{"formula": "trigonal LiNbO3", "case": "Gd(Nb) center", "xc": "DFT (r2SCAN)", "closest gadolinium–oxygen distance, charge state +4 [Å]": 2.17, "Δr(Gd) from the lattice site, q = +4 [Å]": 0.36, "closest gadolinium–oxygen distance, charge state +2 [Å]": 2.12, "Δr(Gd) from the lattice site, q = +2 [Å]": 0.10, "closest gadolinium–oxygen distance, charge state -2 [Å]": 2.16, "Δr(Gd) from the lattice site, q = -2 [Å]": 0.04}